DFT results

* CrFeAs2 (space group Pmc21): GGA-PBE (remark: doubtful) density of states within about 0.2 eV of the Fermi level 0.588 states/eV per atom, spin polarisation near the Fermi level -29.77 %
* W4S5Se3 (space group P3m1), -1.5% biaxial strain in the (0001) plane: vdW-DF-cx electron effective mass 0.47 electron masses
* CrAgCs2Cl6 (space group P-3m1), +1% uniaxial deformation along [11-20]: PET-OMat-S (machine-learned potential) volume 31.5 Å³ per atom
* ZrGe2SiO8 (space group C2), +3% biaxial strain in the (001) plane, other dimensions held: GGA-PBEsol mean distance to the nearest neighbour 1.712 Å, shortest distance from Ge to its first shell of neighbours 1.737 Å, longest distance from Ge to its first shell of neighbours 1.750 Å